DFT results

compound  case  theory  remark  result
a 2-atom Re cluster on bare β-Si3N4(0001)  lowest flat-lying form  r2SCAN+rVV10  the flat form may be barely stable, or a saddle; the surface is metastable, as it has a lower form  minimum Re–Re distance within the cluster 2.26 Å; shortest interatomic distance to N in the surface 1.90 Å; qB(cluster) 0.76 e; total Hirshfeld spin moment of the cluster 0.6 μB; cluster–substrate binding energy excluding the relaxation of the detached cluster (positive = bound) 8.70 eV
a 6-atom Re cluster on bare rutile TiO2(110)  lowest heaped or upright form  r2SCAN+rVV10  depends on the slab's thickness  minimum Re–Re distance within the cluster 2.33 Å; shortest interatomic distance to O in the surface 1.99 Å; qB(cluster) 2.17 e; total Hirshfeld spin moment of the cluster 0.6 μB; cluster–substrate binding energy excluding the relaxation of the detached cluster (positive = bound) 10.28 eV